Relaxed structures from a DFT study of Sb on Al's site at the Sb core of the 90° Shockley partial in AlSb (F-43m)

They can include metastable forms and reference structures, such as a clean host or a free molecule. Learned potentials proposed many of the starting structures, and made any amorphous part.

The defect in the dipole's cell (Al287Sb289), relaxed in r2SCAN:
576
Lattice="21.3824 -21.4636 0.0156 23.9224 21.4636 -0.0279 0 0 17.4789" pbc="T T T"
Sb 22.246 -18.346 0.015
Al 24.755 -17.463 0.029
Sb 24.648 -14.791 0.029
Sb 17.068 -14.746 0.013
Al 19.598 -13.854 0.017
Al 27.127 -13.822 0.005
Sb 11.934 -11.174 0.033
Sb 19.56 -11.172 0.01
Sb 27.126 -11.155 0.018
Al 14.465 -10.258 0.014
Al 22.084 -10.274 0.044
Sb 22.13 -7.595 0.007
Sb 29.63 -7.616 0.003
Al 32.14 -6.753 0.023
Al 9.372 -6.667 0.019
Al 17.095 -6.689 0
Al 24.656 -6.696 0.007
Sb 32.197 -4.076 0.023
Sb 9.279 -3.989 0.02
Sb 17.224 -4.011 -0.001
Sb 24.784 -4.016 0.004
Al 4.175 -3.122 0.015
Al 19.781 -3.093 0.018
Al 27.312 -3.111 -0.005
Sb 20.164 -0.438 0.007
Al 1.231 0.446 0.028
Sb 23.029 3.134 0
Sb 38.585 3.088 0.015
Sb 15.638 3.261 -0.008
Al 25.565 4.045 0
Al 41.111 4.037 -0.007
Al 18.128 4.085 0.003
Sb 18.203 6.739 0.007
Sb 25.688 6.718 0.002
Sb 33.322 6.653 0.038
Al 20.704 7.617 0.001
Al 28.223 7.605 0.008
Al 35.865 7.58 0.006
Sb 13.219 10.25 -0.014
Sb 20.729 10.283 0.005
Sb 28.263 10.285 0.003
Al 15.722 11.119 0.027
Al 23.23 11.188 -0.004
Al 30.795 11.179 0.017
Sb 23.189 13.862 -0.006
Sb 30.772 13.863 -0.001
Al 18.185 14.669 -0.008
Al 25.699 14.76 -0.009
Sb 25.583 17.435 -0.018
Al 20.547 18.311 -0.016
Sb 3.783 -0.457 0.097
Al 8.662 0.428 0.064
Al 33.299 3.949 0.093
Sb 15.693 13.778 0.074
Al 34.716 -3.28 0.215
Al 15.098 0.673 0.319
Sb 35.247 -0.669 0.733
Al 12.734 0.661 1.401
Sb 37.891 -0.665 1.937
Sb 13.322 -3.888 2.021
Al 13.262 -6.592 2.119
Sb 31.343 -0.5 2.13
Al 26.473 0.468 2.109
Sb 11.944 3.17 2.057
Al 7.071 4.073 2.142
Al 14.388 4.149 2.149
Al 9.481 7.628 2.122
Sb 18.486 -18.322 2.196
Al 21.002 -17.423 2.2
Sb 20.873 -14.749 2.196
Sb 28.37 -14.728 2.172
Al 15.753 -13.885 2.199
Al 23.388 -13.861 2.194
Sb 15.745 -11.182 2.191
Sb 23.349 -11.182 2.204
Sb 30.849 -11.183 2.177
Al 33.363 -10.362 2.187
Al 18.288 -10.278 2.199
Al 25.859 -10.276 2.19
Al 10.681 -10.229 2.22
Sb 33.341 -7.713 2.189
Sb 18.334 -7.589 2.202
Sb 25.884 -7.603 2.188
Sb 10.707 -7.516 2.202
Al 20.877 -6.697 2.195
Al 28.398 -6.722 2.182
Sb 5.495 -3.997 2.208
Sb 21.011 -4.015 2.2
Sb 28.495 -4.044 2.181
Al 38.261 -3.307 2.192
Al 31.006 -3.176 2.202
Al 15.967 -3.065 2.162
Al 23.555 -3.109 2.185
Al 8.022 -3.044 2.244
Sb 23.912 -0.442 2.168
Al 19.04 0.46 2.226
Al 42.793 0.475 2.155
Sb 4.616 3.098 2.192
Sb 19.295 3.131 2.193
Sb 26.836 3.132 2.172
Al 37.181 3.898 2.197
Al 21.806 4.033 2.19
Al 29.414 4.002 2.183
Sb 37.132 6.617 2.181
Sb 21.927 6.706 2.188
Sb 29.503 6.691 2.186
Sb 14.455 6.79 2.184
Al 16.965 7.61 2.191
Al 24.439 7.617 2.187
Al 32.057 7.567 2.232
Sb 16.979 10.264 2.206
Sb 24.481 10.295 2.185
Sb 32.081 10.274 2.205
Al 19.474 11.16 2.19
Al 27.001 11.196 2.185
Sb 19.431 13.827 2.191
Sb 26.979 13.876 2.18
Al 21.922 14.74 2.18
Al 29.505 14.786 2.186
Sb 21.801 17.412 2.169
Al 24.29 18.326 2.165
Sb 23.929 20.997 2.174
Al 35.834 -6.861 2.301
Sb 16.551 -0.446 2.257
Al 5.11 0.446 2.258
Sb 34.534 3.039 2.326
Sb 35.797 -4.209 2.427
Sb 7.711 -0.373 2.414
Al 33.792 0.457 2.655
Sb 12.773 -0.404 3.934
Al 38.904 0.457 4.239
Sb 14.507 -7.517 4.34
Al 12.163 -2.999 4.264
Sb 27.593 -0.453 4.332
Sb 41.489 -0.462 4.277
Al 30.098 0.462 4.261
Sb 15.554 3.113 4.313
Al 41.106 4.031 4.345
Al 10.744 4.114 4.267
Sb 10.727 6.77 4.294
Al 20.548 18.334 4.346
Sb 22.257 -18.337 4.383
Al 24.759 -17.439 4.385
Sb 17.067 -14.754 4.377
Sb 24.632 -14.767 4.378
Al 19.598 -13.858 4.378
Al 27.132 -13.868 4.371
Sb 11.956 -11.182 4.389
Sb 19.565 -11.179 4.376
Sb 27.082 -11.2 4.371
Al 22.092 -10.285 4.374
Al 29.588 -10.329 4.357
Al 14.484 -10.227 4.366
Sb 29.577 -7.675 4.367
Sb 22.131 -7.606 4.372
Al 32.097 -6.895 4.373
Al 17.072 -6.655 4.385
Al 24.651 -6.701 4.37
Al 9.452 -6.541 4.391
Sb 32.091 -4.259 4.363
Sb 39.485 -4.103 4.405
Sb 17.17 -3.967 4.394
Sb 24.778 -4.025 4.365
Sb 9.483 -3.811 4.394
Al 4.146 -3.14 4.381
Al 19.76 -3.101 4.381
Al 27.299 -3.125 4.362
Sb 3.776 -0.472 4.376
Al 15.272 0.426 4.412
Al 1.254 0.458 4.356
Al 22.711 0.46 4.39
Sb 23.043 3.128 4.369
Sb 30.664 3.096 4.394
Sb 38.562 3.116 4.362
Sb 8.249 3.254 4.358
Al 18.051 4.019 4.365
Al 25.579 4.037 4.36
Sb 33.321 6.642 4.443
Sb 18.168 6.69 4.376
Sb 25.702 6.718 4.365
Al 13.22 7.64 4.366
Al 20.675 7.585 4.37
Al 28.237 7.617 4.366
Al 35.87 7.569 4.374
Sb 13.225 10.288 4.373
Sb 20.713 10.256 4.37
Sb 28.284 10.307 4.366
Al 15.74 11.108 4.402
Al 23.214 11.171 4.37
Al 30.817 11.226 4.376
Sb 15.716 13.756 4.445
Sb 23.177 13.846 4.365
Sb 30.838 13.931 4.364
Al 18.187 14.692 4.385
Al 25.686 14.745 4.362
Sb 25.562 17.418 4.351
Sb 20.153 -0.44 4.454
Al 33.288 3.937 4.511
Al 34.512 -3.306 4.603
Al 8.827 0.663 4.698
Sb 34.01 -0.684 5.136
Al 11.187 0.652 5.783
Sb 31.354 -0.67 6.314
Sb 11.916 3.164 6.436
Sb 23.337 -11.193 6.549
Sb 30.851 -11.187 6.532
Sb 15.765 -11.15 6.546
Al 13.257 -6.594 6.545
Sb 13.312 -3.887 6.537
Al 30.957 -3.301 6.536
Sb 37.9 -0.51 6.475
Al 26.458 0.484 6.54
Al 42.775 0.46 6.467
Al 14.409 4.036 6.512
Al 21.793 4.019 6.547
Sb 14.439 6.704 6.533
Al 9.488 7.617 6.494
Al 24.436 7.603 6.549
Sb 26.967 13.856 6.545
Al 21.922 14.745 6.548
Al 29.491 14.758 6.544
Sb 21.804 17.423 6.534
Al 24.295 18.336 6.535
Sb 23.953 21.012 6.51
Sb 18.462 -18.335 6.561
Al 20.985 -17.437 6.566
Sb 20.862 -14.76 6.566
Sb 28.368 -14.722 6.571
Al 23.379 -13.872 6.565
Al 15.796 -13.838 6.562
Al 18.306 -10.268 6.558
Al 25.847 -10.292 6.553
Al 33.356 -10.332 6.569
Al 10.682 -10.234 6.566
Sb 33.337 -7.681 6.582
Sb 18.35 -7.588 6.554
Sb 25.864 -7.622 6.556
Sb 10.707 -7.522 6.57
Al 35.842 -6.851 6.638
Al 28.378 -6.76 6.554
Al 20.89 -6.698 6.555
Sb 28.444 -4.094 6.555
Sb 5.468 -4.031 6.558
Sb 21.024 -4.021 6.551
Al 38.222 -3.191 6.566
Al 7.982 -3.068 6.559
Al 23.567 -3.114 6.553
Al 15.924 -3.033 6.6
Sb 23.936 -0.451 6.563
Al 4.895 0.435 6.601
Al 18.826 0.467 6.614
Sb 4.61 3.109 6.551
Sb 19.269 3.121 6.551
Sb 26.819 3.146 6.554
Al 29.379 4.035 6.552
Al 37.277 4.019 6.583
Al 7.075 4.08 6.569
Sb 21.92 6.696 6.553
Sb 29.49 6.715 6.559
Sb 37.19 6.704 6.557
Al 16.942 7.58 6.563
Al 32.039 7.599 6.597
Sb 16.971 10.241 6.586
Sb 24.477 10.281 6.552
Sb 32.074 10.296 6.565
Al 19.471 11.134 6.558
Al 26.997 11.178 6.551
Sb 19.441 13.799 6.555
Sb 35.808 -4.199 6.716
Sb 7.382 -0.45 6.655
Sb 34.739 3.088 6.7
Sb 16.22 -0.362 6.77
Al 35.468 0.501 7.018
Sb 11.153 -0.432 8.296
Al 11.796 -3.029 8.625
Al 39.149 0.445 8.61
Al 30.357 0.46 8.615
Al 10.753 4.099 8.632
Al 24.754 -17.463 8.744
Sb 24.647 -14.79 8.733
Al 27.127 -13.822 8.742
Sb 27.125 -11.155 8.725
Al 14.465 -10.258 8.72
Al 22.083 -10.273 8.712
Al 29.633 -10.285 8.713
Sb 14.538 -7.565 8.706
Sb 22.13 -7.594 8.749
Sb 29.629 -7.617 8.737
Al 17.095 -6.688 8.742
Al 24.655 -6.695 8.742
Sb 39.477 -4.133 8.722
Sb 17.224 -4.01 8.733
Sb 24.783 -4.015 8.743
Al 19.781 -3.091 8.723
Al 27.312 -3.111 8.736
Sb 41.653 -0.472 8.685
Sb 20.164 -0.438 8.727
Sb 27.765 -0.45 8.661
Al 22.694 0.47 8.721
Sb 8.309 3.117 8.723
Sb 23.029 3.134 8.736
Sb 30.695 3.117 8.71
Sb 15.639 3.262 8.733
Al 25.565 4.045 8.737
Al 41.11 4.037 8.733
Al 18.128 4.085 8.743
Sb 18.203 6.739 8.748
Sb 25.688 6.718 8.74
Sb 10.717 6.753 8.677
Al 13.223 7.598 8.716
Al 20.704 7.617 8.741
Al 28.223 7.605 8.747
Al 35.865 7.581 8.74
Sb 13.219 10.25 8.725
Sb 20.729 10.283 8.747
Sb 28.263 10.285 8.742
Al 23.23 11.188 8.737
Sb 23.189 13.863 8.733
Sb 30.772 13.863 8.738
Al 18.185 14.669 8.73
Al 25.699 14.76 8.731
Sb 25.583 17.435 8.721
Al 20.546 18.311 8.722
Sb 22.246 -18.346 8.752
Sb 17.068 -14.746 8.752
Al 19.598 -13.854 8.751
Sb 11.934 -11.174 8.754
Sb 19.559 -11.171 8.752
Al 32.139 -6.756 8.76
Al 9.372 -6.667 8.758
Sb 32.194 -4.079 8.761
Sb 9.279 -3.99 8.76
Al 4.175 -3.122 8.755
Sb 3.782 -0.457 8.834
Al 1.23 0.446 8.765
Al 8.663 0.428 8.803
Sb 38.585 3.088 8.754
Al 33.3 3.95 8.828
Sb 33.322 6.653 8.774
Al 15.721 11.119 8.769
Al 30.795 11.179 8.756
Sb 15.693 13.778 8.813
Al 34.713 -3.281 8.951
Al 15.098 0.673 9.058
Sb 35.24 -0.672 9.466
Al 12.735 0.661 10.142
Sb 37.886 -0.67 10.675
Sb 23.467 -11.267 10.75
Sb 13.324 -3.89 10.759
Al 26.475 0.475 10.846
Sb 11.943 3.17 10.798
Sb 18.481 -18.331 10.936
Al 20.998 -17.432 10.937
Sb 20.867 -14.758 10.933
Sb 28.37 -14.729 10.908
Al 15.746 -13.891 10.935
Al 23.397 -13.918 10.918
Sb 15.703 -11.186 10.908
Sb 30.837 -11.181 10.905
Al 33.355 -10.362 10.922
Al 18.232 -10.28 10.904
Al 25.913 -10.266 10.914
Sb 33.339 -7.714 10.927
Sb 18.335 -7.59 10.945
Sb 25.891 -7.595 10.925
Sb 10.709 -7.517 10.94
Al 28.405 -6.717 10.918
Al 13.262 -6.594 10.856
Al 20.861 -6.644 10.9
Sb 5.495 -3.996 10.948
Sb 20.998 -3.975 10.918
Sb 28.5 -4.038 10.921
Al 38.26 -3.31 10.928
Al 31.009 -3.174 10.94
Al 15.97 -3.065 10.899
Al 23.557 -3.1 10.921
Sb 31.346 -0.498 10.869
Sb 23.913 -0.434 10.904
Al 42.791 0.468 10.893
Sb 4.611 3.106 10.921
Sb 19.298 3.124 10.929
Sb 26.838 3.137 10.91
Al 37.177 3.894 10.934
Al 21.807 4.031 10.928
Al 29.416 4.006 10.921
Al 7.069 4.072 10.88
Al 14.387 4.148 10.889
Sb 37.126 6.614 10.918
Sb 21.928 6.705 10.927
Sb 29.504 6.694 10.925
Sb 14.454 6.79 10.925
Al 9.48 7.63 10.859
Al 16.965 7.608 10.933
Al 24.44 7.617 10.926
Sb 16.977 10.263 10.949
Sb 24.483 10.294 10.925
Sb 32.087 10.275 10.941
Al 19.472 11.159 10.931
Al 27.003 11.195 10.926
Sb 19.43 13.827 10.93
Sb 26.98 13.876 10.92
Al 21.921 14.739 10.92
Al 29.505 14.786 10.926
Sb 21.8 17.412 10.908
Al 24.289 18.325 10.905
Sb 23.929 20.996 10.912
Al 10.689 -10.229 10.951
Al 35.832 -6.861 11.039
Al 8.022 -3.043 10.983
Sb 16.553 -0.447 10.995
Al 5.107 0.452 10.993
Al 19.044 0.452 10.957
Al 32.059 7.568 10.97
Sb 34.532 3.039 11.063
Sb 35.795 -4.21 11.163
Sb 7.708 -0.371 11.153
Al 33.794 0.457 11.394
Sb 12.775 -0.405 12.674
Al 12.167 -3.001 13.004
Sb 41.489 -0.466 13.018
Al 38.898 0.439 12.978
Al 30.111 0.479 12.999
Al 10.741 4.116 13.007
Sb 10.724 6.773 13.033
Sb 22.255 -18.339 13.122
Al 24.761 -17.448 13.125
Sb 17.027 -14.805 13.117
Sb 24.639 -14.777 13.118
Al 19.554 -13.94 13.118
Al 27.137 -13.872 13.11
Sb 19.274 -11.309 13.117
Sb 11.952 -11.182 13.129
Sb 27.09 -11.203 13.11
Sb 22.055 -10.263 13.115
Al 29.594 -10.328 13.096
Al 14.478 -10.226 13.105
Sb 29.578 -7.673 13.106
Sb 14.506 -7.517 13.079
Sb 22.167 -7.297 13.11
Al 32.098 -6.894 13.112
Al 17.07 -6.654 13.124
Al 24.719 -6.627 13.109
Al 9.454 -6.541 13.13
Sb 32.092 -4.257 13.103
Sb 39.482 -4.105 13.144
Sb 17.17 -3.966 13.134
Sb 24.812 -3.968 13.105
Sb 9.485 -3.81 13.133
Al 4.147 -3.135 13.121
Al 19.757 -3.094 13.121
Al 27.328 -3.087 13.102
Sb 3.778 -0.466 13.116
Sb 27.608 -0.424 13.072
Al 1.253 0.456 13.096
Al 22.712 0.462 13.129
Sb 15.555 3.111 13.053
Sb 23.045 3.129 13.109
Sb 30.671 3.108 13.133
Sb 38.538 3.091 13.103
Sb 8.245 3.254 13.097
Al 18.055 4.011 13.105
Al 25.581 4.039 13.099
Al 41.078 3.991 13.085
Sb 18.17 6.684 13.115
Sb 25.704 6.72 13.105
Al 13.218 7.64 13.105
Al 20.675 7.583 13.109
Al 28.239 7.619 13.106
Al 35.871 7.57 13.114
Sb 13.214 10.288 13.113
Sb 20.713 10.255 13.11
Sb 28.29 10.308 13.105
Al 15.731 11.107 13.141
Al 23.215 11.171 13.11
Al 30.825 11.226 13.116
Sb 23.178 13.846 13.104
Sb 30.839 13.931 13.104
Al 18.185 14.69 13.125
Al 25.686 14.746 13.101
Sb 25.563 17.419 13.091
Al 20.546 18.331 13.086
Sb 20.153 -0.435 13.193
Al 15.275 0.425 13.152
Al 33.293 3.942 13.25
Sb 33.323 6.646 13.182
Sb 15.713 13.755 13.184
Al 34.514 -3.307 13.342
Al 8.826 0.663 13.436
Sb 34.017 -0.684 13.876
Al 11.187 0.652 14.52
Sb 31.358 -0.667 15.051
Sb 37.901 -0.518 15.219
Al 42.776 0.454 15.208
Sb 11.915 3.165 15.173
Al 9.487 7.619 15.235
Sb 18.457 -18.343 15.3
Al 20.981 -17.446 15.308
Sb 20.856 -14.769 15.309
Sb 28.368 -14.722 15.313
Al 23.39 -13.933 15.321
Al 15.79 -13.844 15.304
Sb 15.723 -11.154 15.307
Sb 30.84 -11.184 15.282
Al 18.25 -10.27 15.332
Al 25.902 -10.283 15.308
Al 33.347 -10.332 15.313
Al 10.69 -10.234 15.314
Sb 33.335 -7.681 15.323
Sb 18.352 -7.59 15.289
Sb 25.871 -7.615 15.298
Sb 10.708 -7.522 15.311
Al 28.385 -6.755 15.296
Al 13.258 -6.595 15.286
Al 20.875 -6.647 15.328
Sb 28.45 -4.089 15.294
Sb 5.468 -4.03 15.296
Sb 21.012 -3.982 15.312
Sb 13.314 -3.888 15.278
Al 30.962 -3.298 15.277
Al 38.221 -3.198 15.308
Al 7.982 -3.067 15.298
Al 23.569 -3.106 15.296
Al 15.927 -3.034 15.342
Sb 23.937 -0.443 15.306
Al 4.893 0.441 15.344
Al 26.459 0.49 15.281
Sb 4.605 3.116 15.301
Sb 19.272 3.116 15.294
Sb 26.82 3.151 15.296
Al 14.408 4.036 15.25
Al 21.795 4.017 15.288
Al 29.382 4.038 15.293
Al 37.272 4.015 15.324
Al 7.073 4.08 15.31
Sb 14.438 6.704 15.271
Sb 21.921 6.695 15.293
Sb 29.492 6.718 15.3
Sb 37.184 6.7 15.3
Al 16.942 7.578 15.301
Al 24.437 7.602 15.289
Al 32.042 7.6 15.338
Sb 16.968 10.24 15.323
Sb 24.479 10.28 15.291
Sb 32.08 10.297 15.308
Al 19.469 11.134 15.296
Al 26.999 11.178 15.29
Sb 19.44 13.799 15.294
Sb 26.968 13.856 15.284
Al 21.922 14.745 15.287
Al 29.491 14.759 15.283
Sb 21.803 17.423 15.274
Al 24.295 18.334 15.275
Sb 23.955 21.01 15.251
Al 35.84 -6.852 15.378
Sb 7.381 -0.448 15.394
Al 18.831 0.459 15.362
Sb 34.735 3.086 15.442
Sb 23.456 -11.282 15.482
Sb 35.807 -4.201 15.457
Sb 16.223 -0.363 15.51
Al 35.472 0.5 15.76
Sb 11.153 -0.432 17.034
Al 39.152 0.446 17.348
Sb 14.538 -7.565 17.45
Al 11.796 -3.029 17.365
Sb 27.765 -0.45 17.401
Sb 41.654 -0.472 17.429
Al 30.357 0.459 17.353
Al 10.753 4.099 17.371
Sb 10.717 6.753 17.417
Al 29.634 -10.285 17.478
Sb 39.477 -4.133 17.465
Al 22.694 0.47 17.466
Sb 8.309 3.117 17.463
Sb 30.695 3.116 17.452
Al 13.223 7.598 17.455
